First-principles data

YAu4P2F in Pm / r2SCAN+rVV10 / mean atomic volume: 18.0 Å^3/atom
La3MoO6 in C2 / r²SCAN / mean atomic volume: 16.7 Å^3/atom
Pt2CuGe in I4/mmm / r²SCAN / mean atomic volume: 14.2 Å^3/atom
YAg3PdO4 in Pnma / HSE / mean atomic volume: 15.0 Å^3/atom